Simulation summary

Formula, Space group, Case, Method, Remark, Result
CaLaCu2Si4, #38, -, r2SCAN+rVV10, -, density of states within about 0.2 eV of the Fermi energy 0.304 states/eV per atom
TiMoFe2As4, #6, -, HISS, -, density of states within about 0.2 eV of the Fermi energy 0.165 states/eV per atom; spin polarization around the Fermi energy 35.96 %; highest spin magnetic moment among all atomic sites 3.246 μB
Nb5Zn, P4/mmm, -, GGA-PBEsol, -, density of states within about 0.2 eV of the Fermi energy 1.037 states/eV per atom
Ru2CuNiAl4, #99, -, GGA-PBEsol, -, density of states within about 0.2 eV of the Fermi energy 0.534 states/eV per atom; polycrystalline shear modulus in the Voigt-Reuss-Hill approximation 70.97 GPa; Young's modulus (Voigt–Reuss–Hill average) 188.0 GPa; C11 253.2 GPa; C12 117.2 GPa; C13 165.2 GPa
HfTaCoSi2, #119, -, GGA-PBEsol, -, density of states within about 0.2 eV of the Fermi energy 0.971 states/eV per atom; spin polarization around the Fermi energy -12.00 %; highest spin magnetic moment among all atomic sites 0.703 μB; magnetocrystalline anisotropy energy density (positive for an easy axis) 0.479 MJ/m³; atomic orbital magnetic moment (most magnetic element) 0.023 μB
HfPd8, #139, uniaxial strain ∥ [001]: +2%, AM05, -, density of states within about 0.2 eV of the Fermi energy 0.994 states/eV per atom
CaAuAs, P-6m2, -2.4% uniaxial strain along [1-100], r²SCAN, -, density of states within about 0.2 eV of the Fermi energy 0.237 states/eV per atom; average Fermi velocity 4.437 10⁵ m/s; E_strain 4.115 meV per atom; σ_uniaxial (tensile > 0) -2.513 GPa
TiPd2, #139, -, SCAN, -, density of states within about 0.2 eV of the Fermi energy 0.653 states/eV per atom; average Fermi velocity 3.348 10⁵ m/s
NpH2, Fm-3m, -, r²SCAN, not the ground state; doubtful: the cell's symmetry or starting geometry may have kept it from a lower structure, density of states within about 0.2 eV of the Fermi energy 0.876 states/eV per atom; average Fermi velocity 1.767 10⁵ m/s; spin polarization around the Fermi energy 64.37 %
Mg4AgAl3, #123, -, r2SCAN+SOC, -, density of states within about 0.2 eV of the Fermi energy 0.334 states/eV per atom
HfNbSe2Te2, C2/m, -, HSE, -, density of states within about 0.2 eV of the Fermi energy 0.337 states/eV per atom
NiSe2, #166, -, LDA, -, density of states within about 0.2 eV of the Fermi energy 0.575 states/eV per atom; average Fermi velocity 4.045 10⁵ m/s
Cu2SbSn, Cmmm, -, LAK, -, density of states within about 0.2 eV of the Fermi energy 0.377 states/eV per atom; average Fermi velocity 10.68 10⁵ m/s
Y2CuO4, #139, -, r²SCAN, -, density of states within about 0.2 eV of the Fermi energy 0.095 states/eV per atom
NbWMoSe6, #8, -, r²SCAN, -, density of states within about 0.2 eV of the Fermi energy 0.392 states/eV per atom
EuCu2Al, #166, -, GGA-PBEsol, doubtful, density of states within about 0.2 eV of the Fermi energy 1.243 states/eV per atom
MgTcF6, #148, external pressure of 10 GPa, MS0, "doubtful: the average over energy may be far from the value at the Fermi level itself, and can even change the other way", density of states within about 0.2 eV of the Fermi energy 1.272 states/eV per atom
HfPd2In, #123, "(001) in-plane biaxial strain of +1.6%, no out-of-plane cell relaxation", HSEsol+SOC, -, density of states within about 0.2 eV of the Fermi energy 0.357 states/eV per atom; average Fermi velocity 5.186 10⁵ m/s; E_strain 9.096 meV per atom; average in-plane stress (tensile positive) 4.918 GPa
Ti7Co, #229, -, r²SCAN, -, density of states within about 0.2 eV of the Fermi energy 1.799 states/eV per atom
Sc3ZrNi2, #123, at the lattice parameters of Sc3ZrPd2, WC, -, density of states within about 0.2 eV of the Fermi energy 1.137 states/eV per atom
Lu2WMo, P4mm, -3% biaxial strain in the (100) plane, r²SCAN, -, density of states within about 0.2 eV of the Fermi energy 0.738 states/eV per atom; average Fermi velocity 3.674 10⁵ m/s; average in-plane stress (tensile positive) -6.737 GPa
AgCu, #123, "under uniaxial strain of +2% in the [100] direction, other dimensions fixed", MN12-SX, -, density of states within about 0.2 eV of the Fermi energy 0.234 states/eV per atom
WCo2Ni, #123, -, BLYP, "doubtful: the average over energy may be far from the value at the Fermi level itself, and can even change the other way", density of states within about 0.2 eV of the Fermi energy 0.527 states/eV per atom
Ir4Zn3In3, #10, -, LDA, -, density of states within about 0.2 eV of the Fermi energy 0.428 states/eV per atom